Simulation summary

non-crystalline In-Zn oxide of metal composition In:Zn = 1:3, O atom (neighbours Zn at 1.96 Å (which has 4 O), In at 2.18 Å (6 O), In at 2.26 Å (6 O), In at 2.38 Å (6 O); 3.27 Å from the defect) at an O vacancy (charge 0; the missing O was bonded to 1 In and 3 Zn; nearest metals Zn at 1.8 Å, Zn at 1.8 Å, Zn at 1.8 Å, In at 2.2 Å and Zn at 3.1 Å); LAK on r²SCAN geometries (remark: such values missed their lab check; a learned potential made the glass; includes a lasting rearrangement of the glass); ¹⁷O quadrupole coupling constant (C_Q): 2.08 MHz; asymmetry parameter η of the electric field gradient tensor: 0.23